Simulation summary

a shorted capacitor of polar (Pca21) Hf0.5Zr0.5O2 (001) between Ti-ended TiN(111) electrodes, 8 cation planes thick, ordered alloy, rock-salt TiN strained to fit the film, abrupt single-domain model, polarization counted from cubic fluorite, with Mo in place of the metal of the electrode's first plane at its top interface, polarized toward the top interface | TASK on r2SCAN+rVV10 geometries (remark: not checked against measurements; the reference film became distorted at an interface) | shift of the top interface's electron barrier from the unmodified interface's: 1.80 eV
a shorted capacitor of wurtzite Al0.67Sc0.33N (0001) between Pt(111) electrodes, 8 cation planes thick, ordered alloy with zigzag chains of the rarer cation, fcc Pt strained to fit the film, abrupt single-domain model, with Al in place of the metal of the electrode's first plane at its top interface, polarized away from the top interface | r2SCAN+rVV10 (remark: not checked against measurements; an electrode reconstructed) | shift of the top interface's electron barrier from the unmodified interface's: 0.30 eV